DFT results

With PBEsol ΔSCF on r²SCAN+rVV10 geometries, we obtain for a surface Co atom (bonded to 7 Si, and to Si of the adsorbate; 0.4 Å below the adsorbate-free surface's top heavy atom) beside reacted SiCl4 (split into Cl2Si (on Co) and 2 × Cl (on Co and Si)) on CoSi2(111) (bare, Si-Co-Si termination) (surface coverage 0.91 nm⁻²) (remark: its lab check passed, but had no case like this; other products may be lower) a ΔBE(Co 2p3/2) vs. the substrate peak of 0.38 eV.
Calculations on polar orthorhombic ZrO2 with Ti substituting for 18.8% of the cations (fully relaxed, one Zr26Ti6O64 special quasirandom structure (SQS), single-domain, x_1 along the long axis and x_3 along P, with P referenced to fluorite) with r²SCAN+rVV10 (remark: not checked against measurements) yield an elastic constant C11 of 166 GPa, an elastic constant C22 of 328 GPa, an elastic constant C33 of 320 GPa, an elastic constant C23 of 78 GPa, an elastic constant C13 of 3 GPa and an elastic constant C12 of 37 GPa.
Calculations on the Ru_i defect in zirconium dioxide (ZrO2) in Pca21 with r²SCAN with HSE06 band edges (remark: a lower state may be missing; less sure for a partly filled d or f shell; an unsure finite-size correction; the host's gap may be too narrow) yield a charge-state transition level (+3/+4) referenced to the VBM of 1.13 eV and a charge-state transition level (+3/+4) under the CBM of 4.37 eV.
With DD-r²SCAN, we obtain for the C_N-Va_B complex in c-boron nitride (lowest formation energy configuration for each q) (remark: not checked against measurements) a relaxation volume (charge state -2, electron reservoir at the VBM) of 3.3 Å³, a defect relaxation volume in charge state -2 at EF = E_CBM of 2.1 Å³, a ∂E^f/∂ε_biax, (001) plane, tensile ε > 0, q = -2, EF = VBM of -134 meV/%, a strain derivative of the defect formation energy for uniaxial stress along [110] (tensile strain positive), charge state -2, EF at the VBM, minimum over defect orientations of -136 meV/% and an upper limit over orientations of the formation energy vs. tensile strain slope, uniaxial stress along [110], charge -2, Fermi energy at the valence band edge of 0 meV/%.
With transition-state theory on rev-vdW-DF2//r²SCAN+rVV10, we obtain for the reaction O-H* + MoF6 → O-MoF5* + HF on Ru(0001) surface covered by disordered RuO2 with 3.8 OH/nm² (Ru native-oxide model) (cell footprint 1.57 nm², gas pressure set to 10 Pa) (remark: not checked against measurements; its electronic state is in doubt; one patch of a glass that a learned potential made; the reference surface relaxed to a lower form) a −kB d ln k_des/d(1/T) of the gaseous product at 250 °C of 0.56 eV and a log10 of the desorption rate constant of the gaseous product in s⁻¹ at 250 °C of 10.4.
Calculations on aqueous-phase [VO(NH3)(H2O)4]2+ (octahedral, one unpaired electron) with ωB97M-V/SMD//B3LYP-D4 with no outer waters yield an IAO charge on V of 1.43 e, an intrinsic atomic orbital charge on the ammonia ligand of 0.28 e, an average net charge per water ligand from IAO population analysis of 0.18 e, an oxo oxygen partial charge from intrinsic atomic orbital analysis of -0.45 e, a maximum hydrogen IAO charge of 0.453 e and a spin population at the V center of 1.16.
Calculations on the gas-phase reaction ZrF(OH)3 → Zr(OH)3 + F with CCSD(T)//PBE0-D3(BJ) (remark: not checked against measurements) yield a bond strength as the dissociation enthalpy at T = 298 K of 642.5 kJ mol⁻¹.
With CCSD(T)//ωB97X-D3(BJ), we obtain for the gas-phase dissociative ionization e⁻ + AlMe3(OMe2) → AlMe3 + Me2O⁺ + 2 e⁻ (remark: not checked against measurements) a thermochemical reaction threshold ΔE(0 K) of 10.80 eV.
Calculations on an In atom (bonded to 5 O; 3.77 Å from the defect) at interstitial H (charge -1; as H on metal; nearest metals In at 2.1 Å, In at 2.2 Å, In at 2.2 Å, In at 2.9 Å and Zn at 2.9 Å) in non-crystalline In–Ga–Zn oxide with [In]:[Ga]:[Zn] = 5:1:6 with LAK on r²SCAN geometries (remark: such values missed their lab check, which had only other elements; a learned potential made the glass; usually not the lowest form at this charge) yield a ¹¹⁵In quadrupolar coupling constant C_Q of 185 MHz.
Calculations on a Ga atom (neighbours O at 1.90, 1.92, 1.93, 2.00, 2.00 and 2.21 Å; nearest metal Ga at 2.87 Å; 4.72 Å from the defect) at an O vacancy (charge +1; the missing O was bonded to 3 Ga; nearest metals Ga at 1.8 Å, Ga at 1.9 Å, Ga at 2.2 Å, Ga at 3.4 Å and Ga at 3.5 Å) in amorphous Ga2O3 (a-Ga2O3) with LAK on r²SCAN geometries (remark: not checked against measurements; a learned potential made the glass; the isotropic part lacks core polarization; this form is never the stable one in HSE06) yield an isotropic hyperfine parameter for ⁶⁹Ga of 35.5 MHz, a ⁶⁹Ga principal HFCC (smallest in magnitude) of 33.9 MHz, an intermediate-magnitude principal value of the ⁶⁹Ga hyperfine tensor of 34.0 MHz and a gallium-69 principal hyperfine parameter A of largest magnitude of 38.7 MHz.
Calculations on the P21/c monoclinic phase of ZrO2 with Ge dopants occupying 6.25% of cation sites (in-plane lattice fixed to the polar phase's (001) plane at +1% biaxial strain, most stable orientation of this phase, one Zr30Ge2O64 special quasirandom structure) with HSE06 on r²SCAN+rVV10 geometries (remark: not checked against measurements) yield a calculated band gap (counting any defect levels) of 5.24 eV.
With r²SCAN ΔSCF on r²SCAN+rVV10 geometries, we obtain for a Mo atom (in ClMoO; bonded to O and Cl, and to 3 Mo of the surface) of reacted MoOCl4 (split into ClMoO (on Mo) and 3 × Cl (on Mo)) on bare Mo(110) (coverage 0.89 per nm²) (remark: not checked against measurements; other products may be lower; less sure for a transition metal in a compound) a shift in molybdenum 3d5/2 binding energy, after addition of the substrate's work function before adsorption, from that of molybdenum bonded to O and 4 Cl in MoOCl4 vapour of -7.95 eV, an initial-state part of the Mo 3d5/2 shift (relative to Mo bonded to O and 4 Cl in gaseous MoOCl4, after adding the adsorbate-free surface's work function) of -4.52 eV and a final-state (screening) part of the Mo 3d5/2 shift (relative to Mo bonded to O and 4 Cl in gaseous MoOCl4, after adding the adsorbate-free surface's work function) of -3.43 eV.
Calculations on electron ionization of gaseous Te(NCO)2 with neutral loss of Te(NCO) to leave NCO⁺ and 2 free electrons with ωB97M-V//ωB97X-D3(BJ) (remark: not checked against measurements) yield a thermochemical reaction threshold ΔE(0 K) of 14.12 eV.
With rev-vdW-DF2//r²SCAN+rVV10, we obtain for the reaction O-H* + Si(nPr)(OMe)3 → O-Si(nPr)(OMe)2* + MeOH (Si(nPr)(OMe)3 = trimethoxy(propyl)silane) on amorphous HfO2 with 6.7 OH/nm² (surface cell area 1.19 nm²) (remark: r2SCAN+rVV10 missed its lab check on barriers; one patch of a glass that a learned potential made) an activation barrier from the adsorbed state of 0.60 eV and a TS energy relative to separated reactants of -0.60 eV.
With PBEsol, we obtain for diffusion of interstitial Ag in zinc-blende SiGe in F-43m (an ordered alloy, path: the lowest for long-range travel, charge +1) (remark: not checked against measurements) a lowest principal value of the elastic dipole difference, saddle point minus orientation-averaged ground state (positive = expansive) of -1.4 eV, a ΔP2 (ΔP1 ≤ ΔP2 ≤ ΔP3), principal values of the saddle-point elastic dipole minus the orientation-averaged ground-state dipole, positive = expansive of 3.1 eV and a highest principal value of the activation elastic dipole tensor (saddle point minus orientation-averaged ground state, positive for expansion) of 3.1 eV.
Calculations on an In atom (with a share of the trapped electrons; neighbours O at 2.09, 2.15, 2.34 and 2.37 Å; nearest metal Zn at 3.14 Å; 1.75 Å from the defect) at an O vacancy (charge 0; the missing O was bonded to 2 In and 1 Zn; nearest metals In at 1.7 Å, In at 1.9 Å, Zn at 2.1 Å, In at 3.4 Å and In at 3.5 Å) in amorphous In-Ga-Zn oxide (In:Ga:Zn = 10:1:1) with LAK ΔSCF on r²SCAN geometries (remark: not checked against measurements; a learned potential made the glass; it may ionize in a larger cell) yield an In 3d binding energy relative to the average for indium in the defect-free film of -0.88 eV.
With ωB97M-V/C-PCM//B3LYP-D4, we obtain for the aqueous cleavage of the Si-O bond of Si(OH)2-O in the ring Si(OH)2O(Si(OH)2O)3 (a cluster model of SiO2) by HF (3 added explicit waters, c(etchant) = 1 mol/L, along the associative path) (remark: this method missed its lab check; the change with temperature is unreliable) a log10(k_Eyring/s⁻¹) per bond at 80 °C with 1 mol/L etchant of 1.8.
Calculations on N on O's site in α-Al2O3 in R-3c (charge +2, spin 1/2, about C1 symmetry, nucleus: O with 4 Al at 1.88 to 2.08 Å, 2.52 Å from the atom with the most spin) with r²SCAN on HSE06 geometries yield a ¹⁷O NQCC of 2.22 MHz and a Voronoi spin population of the atom of 0.049 electrons.
With LAK, we obtain for H interstitial in an Mo(110)/amorphous Al2O3/Mo(110) stack (9.0 Å from the electrode's outer plane at interface 2, in the amorphous Al2O3, 8.9×10¹³ per cm²) (remark: one site in one model; a lone defect's would differ; only one void was searched; not checked against measurements) a defect formation energy for electrons exchanged with the electrode Fermi level, with respect to H2 molecules of 0.40 eV.
Calculations on a free-standing (11-20) slab, 0.74 nm thick, of cobalt (Co) in P63/mmc (thickness 6 ML, temperature 300 K, current direction [0001]) with PBEsol (remark: not checked against measurements) yield a ballistic Landauer conductance per width of 9.41 G₀/nm, a ballistic conductance per unit area of 0.991 ×10¹⁵ S/m², a ballistic conductance per area normalized to the bulk value of 0.714, a (σ/τ)/(σ/τ)_bulk at equal constant τ of 0.785 and a majority-spin fraction of the ballistic conductance of 47 %.
With optB88-vdW//r²SCAN+rVV10, we obtain for MoCl5 adsorbed on a full inhibitor layer of butylphosphonic acid (bound by BuPO3H2 → PC4H10O3* + ½ H2; 5.7 per nm²) on pristine Ru(0001) (surface cell area 1.57 nm²) (remark: not checked against measurements; the adsorbed precursor is ionized, so this holds only at about one per cell; the reference layer relaxed to a lower form) a molecular adsorption energy (negative if bound) of -1.70 eV.
With harmonic transition-state theory on optB88-vdW//rev-vdW-DF2, we obtain for splitting of chemisorbed SiH2Cl into adsorbed SiH2 and a chlorine adatom on Si-terminated MoSi2(112) with the tetragonal structure (remark: the same calculation in rev-vdW-DF2 missed its lab check on barriers; the saddle is mainly another motion than the bond's breaking) a log10(k1/s⁻¹), forward step, T = 200 °C of 4.1, a log10(k1/s⁻¹), forward step, T = 300 °C of 5.5, a log10(k1/s⁻¹), forward step, T = 400 °C of 6.5 and a log₁₀(k_−1/s⁻¹), reverse step, per site with θ = 1 for each reacting adsorbate, T = 300 °C of 2.3.
Calculations on ZrO2 (polar orthorhombic Pca2₁) doped with Y on 6.25% of the cation sublattice and charge-balanced by vacancies on 1.56% of O sites ((111) film, biaxial strain ε = +2%, one quasi-random cation arrangement in a Zr30Y2O63 cell) with HSE06 on r²SCAN+rVV10 geometries (remark: not checked against measurements) yield a calculated band gap (counting any defect levels) of 4.91 eV.
Calculations on a surface W atom (bonded to 10 W, and to C and Co of the adsorbate; level with the adsorbate-free surface's top heavy atom) beside the adsorbed product of the step CoCp(CO)2 → Co(C5H5)(CO)* + CO* on bare W(110) (coverage 0.88 per nm²) with PBEsol ΔSCF on r²SCAN+rVV10 geometries (remark: its lab check passed, but had no case like this; the product may have lower forms) yield an EB(W 4f7/2) (EF = 0, calibrated to one experimental line) of 31.13 eV and a ΔBE(W 4f7/2) vs. the substrate peak of -0.27 eV.